DFT results

[B3LYP-D4/C-PCM] TS1 structure for attack of HF on WO2(OH)-OWO2OH (a molecular model of WO3) leading to W–O cleavage in water, 4 further explicit waters, etchant at 1 mol/L, a path on which the metal first binds the new group; at this point: W-F forms and 2 H transfers: internuclear distance of the scissile W–O bond to the leaving group = 1.907 Å, imaginary frequency magnitude = 90 cm-1, forming W–F bond distance = 2.465 Å, angle between the incoming and leaving groups at the reaction center = 77 deg